Calculated properties

crystal; system; functional; nuclear quadrupole coupling constant (NQCC) of gallium-69 [MHz]; Voronoi spin population of the atom [electrons]
wurtzite GaN; (Al(Ga)–Mn(Ga)) defect complex, charge 0, spin 2, about Cs symmetry, nucleus: Ga with 4 N at 1.92 to 1.95 Å, 3.22 Å from the atom with the most spin, mean of 2 alike; r2SCAN on HSE06 geometries; 3.00; 0.013